DFT results

r2SCAN+U gives Cr1 O6 Sm1 Te1 (space group P-31c) (remark: 4f levels left out) a calculated minimum vertical gap between the valence and conduction bands of 3.32 eV and a calculated band gap with SOC of 3.19 eV.
DFT (r2SCAN) gives Cu2 O7 Sr4 (space group P2$_{1}$/c) a heat capacity per unit mass at constant volume and 298 K of 0.459 J g⁻¹ K⁻¹.
r2SCAN with spin–orbit coupling predicts that electrons in the conduction band of Mg3 O4 Zn1 (space group Cm) has an absolute Seebeck coefficient S(T = 900 K) at doping level N = 1e+18 cm⁻³ of -496 μV K⁻¹, an absolute Seebeck coefficient S(T = 900 K) at doping level N = 1e+19 cm⁻³ of -301 μV K⁻¹ and an absolute Seebeck coefficient S(T = 900 K) at doping level N = 1e+20 cm⁻³ of -127 μV K⁻¹.
HSE06 with spin–orbit coupling gives Bi1 Cs3 (space group Fm-3m) an intrinsic σ/τ at 300 K of 5.9e-05 ×10¹⁸ per Ω m s, an intrinsic σ/τ at 600 K of 0.029 ×10¹⁸ per Ω m s and an intrinsic σ/τ at 900 K of 0.29 ×10¹⁸ per Ω m s.
HSE06 with spin–orbit coupling predicts that electrons in the conduction band of Ag1 Ba1 F6 In1 (space group P312) has an absolute Seebeck coefficient S(T = 600 K) at doping level N = 1e+18 cm⁻³ of -514 μV K⁻¹, an absolute Seebeck coefficient S(T = 600 K) at doping level N = 1e+19 cm⁻³ of -317 μV K⁻¹ and an absolute Seebeck coefficient S(T = 600 K) at doping level N = 1e+20 cm⁻³ of -139 μV K⁻¹.
r2SCAN+U and PBEsol+U predicts that Ce1 Cr1 S3 (space group Pnma) has a high-frequency dielectric constant of 11.9, a lattice contribution to the static dielectric constant of 10.7, a refractive index of 3.45, an optical birefringence of 0.412, a sub-bandgap reflectance of 0.303 and a high-frequency polarizability α$_{∞}$ of 18.3 Å³ per formula unit.
DFT (r2SCAN) gives Eu1 K1 S4 Si1 (space group P2$_{1}$) (remark: without LO-TO splitting) an ω$_{max}$(Γ) of 536 cm⁻¹.
DFT (r2SCAN) predicts that Cu1 Pr1 S2 (space group P2$_{1}$/c) has a highest lattice vibrational frequency of 315 cm⁻¹, a highest long-wavelength LO phonon frequency ω$_{LO}$ of 315 cm⁻¹, a phonon band center of 173 cm⁻¹, a T$_{D}$ derived from the average phonon frequency of 333 K, a widest phononic band gap of 10 cm⁻¹ and a vibrational energy at 0 K of 32.3 meV per atom.
r2SCAN+rVV10 gives Ba2BiFeS5 (space group Pnma) (at 600 K) a κ$_{lat}$ (a axis) of 0.77 W m⁻¹ K⁻¹, a κ$_{L}$ along b of 0.92 W m⁻¹ K⁻¹ and a phonon thermal conductivity parallel to c of 0.67 W m⁻¹ K⁻¹.
DFT (r2SCAN) predicts that Cu2 La2 O2 S1 Te1 (space group P4mm) has a highest infrared-active longitudinal optical mode frequency of 536 cm⁻¹.
DFT (r2SCAN) predicts that AuGa2 (space group Fm-3m) (remark: without LO-TO splitting) has an ω$_{max}$(Γ) of 149 cm⁻¹.
DFT (r2SCAN) predicts that Au2 Ga2 In1 (space group P6$_{3}$/mmc) has a resistivity at 300 K with current parallel to a of 9.8 uOhm cm and a c-axis resistivity at 300 K of 22 uOhm cm.